DFT results

Within r2SCAN, praseodymium iridium germanide (PrIr2Ge2) in P4/nmm is found to have a reflectivity for light of wavelength 450 nm of 43 %, a reflectivity for light of wavelength 550 nm of 51 %, a reflectivity for light of wavelength 633 nm of 52 % and a reflectivity for light of wavelength 650 nm of 52 %.